## Cd₆S₃Se₂Te (P4/mmm, #123)
CHGNet 0.3.0 (machine-learned potential) results
volume: 24.3 Å³ per atom

## HfS2 (P42/nmc)
GW (G₀W₀@LDA) results
theoretical direct band gap: 1.507 eV

## B₅InN₆ (P-62m, #189)
PET-OMat-S+D3(BJ) (machine-learned potential) results
frequency of the lowest Γ-point optical mode (negative values denote imaginary frequencies): -183.1 cm⁻¹

## O1-NiO2 (P-3m1), -1.5% biaxial strain in the (0001) plane
HSE06 results
theoretical electronic band gap: 2.53 eV

## Si₂TaZr (Pmmm, #47), P = 8 GPa
PBE results
mean density of states in a window of roughly ±0.2 eV centred on EF: 0.528 states/eV per atom

## N₂NbTi₂ (R3m, #160)
LDA results
mean density of states in a window of roughly ±0.2 eV centred on EF: 0.419 states/eV per atom

## NaBiTi2O6 (P4mm), +1.5% biaxial strain in the (001) plane
PBE results
remark: doubtful
CBM effective mass: 0.83 m0

## ordered Cd₁.₅Zn₀.₅SnO₄ (Pm, #6)
SevenNet-l3i5 (machine-learned potential) results
frequency of the lowest Γ-point optical mode (negative values denote imaginary frequencies): 54.79 cm⁻¹